Cs2Na2Mg4Sb3As [I4mm] was studied in HSE06, where its calculated smallest direct gap equals 1.311 eV, its mh* (harmonic average over directions) equals 0.504 m0, its modulus of rigidity (Hill average) equals 9.06 GPa, its VRH-averaged elastic modulus E equals 23.22 GPa, its elastic constant C11 equals 43.15 GPa and its elastic constant C12 equals 12.91 GPa.